First-principles data

With one-shot HSE06 on r2SCAN+rVV10 orbitals and geometries, we obtain for a freestanding (001)-oriented ZrO2 thin film 8 cation layers thick, cut from the ferroelectric orthorhombic Pca2_1 phase (polar axis along c, bare slab, optimized in-plane lattice constants, areas and face labels from the as-cut cell and its polarization) (remark: not checked against measurements) a polymorph energy of the bulk from which the slab was cut, measured from the monoclinic (P21/c) bulk of 62.4 meV per cation.
With r2SCAN+rVV10, we obtain for a t-Hf0.5Zr0.5O2 (110) slab in vacuum (P42/nmc, 7 cation layers) (bare slab with cations ordered in alternating Hf and Zr planes, Miller indices for a 3.6 × 3.6 × 5.2 Å cell) (remark: not checked against measurements) a polymorph energy of the bulk from which the slab was cut, measured from the monoclinic (P21/c) bulk of 94.9 meV per cation.
Calculations on an isolated HfO2(011) slab of 5 cation layers cleaved from the bulk polar orthorhombic Pmn21 phase (bare slab, face polarity assigned from the unrelaxed cut, indices in the 3.4 × 5.1 × 3.8 Å basis) with LDA on r2SCAN+rVV10 geometries (remark: not checked against measurements) yield a polymorph energy of the bulk from which the slab was cut, measured from the monoclinic (P21/c) bulk of 101.0 meV per cation.